Task: estimate the r²SCAN-D4//ωB97X-D3(BJ) result for an intermediate species in the vapor-phase ligand exchange of In(C<sub>2</sub>H<sub>5</sub>)<sub>2</sub>Cl with Zn(C<sub>2</sub>H<sub>5</sub>)<sub>2</sub> producing In(C<sub>2</sub>H<sub>5</sub>)<sub>3</sub> and Zn(C<sub>2</sub>H<sub>5</sub>)Cl (2S+1 = 1, bonds present: old and new, off-path structure) (remark: not checked against measurements).
Answer: enthalpy relative to the separated reactants at 298 K -62.0 kJ/mol